Computed values

## Cu(0.1% Zr) with Σ5(310) grain boundaries and 140 nm grain size
Our DFT code (PBE) with saddles results
solvent diffusion activation energy in the segregant-covered boundary: 1.35 eV
in-grain solute concentration c_g: 0.018 at%
ΔE (segregation): -1.63 eV
log₁₀ of the time to failure in hours: 6.39

## KPtSb in P6₃/mmc, no. 194, (101̄3) facet
GGA-PBE results
remark: perhaps lowered by a distortion
surface energy σ: 0.4 J/m²

## RhSeF in C2/m
r2SCAN+rVV10 results
magnetic moment per atom: 0.0 Bohr magnetons per atom

## HgICl in Pmmn, no. 59
rev-vdW-DF2 results
enthalpy of formation: -0.5 eV/atom

## Sr3(BO3)As in P63/mmc
r²SCAN results
computed band gap E_g: 2.5 eV

## RaAuBi in P6₃/mmc, no. 194, (101̄2) facet
r2SCAN+rVV10 results
surface energy σ: 0.6 J/m²

## 50% CuI-alloyed CuBr:Li (N_Li = 10^16.35 cm⁻³, T_growth = 225 °C, anion share = 0.95)
VASP (PBEsol with hybrid band edges) results
decimal logarithm of the hole number density per cubic centimetre: 18.19
acceptor depth: 0.194 eV
log10(compensating charge concentration [cm^-3]): 17.72

## Tm₃Cu₄Sn₄ in C2/m, no. 12, (201̄) facet
r²SCAN results
E_ad (intact NH₃, r2SCAN): -1.28 eV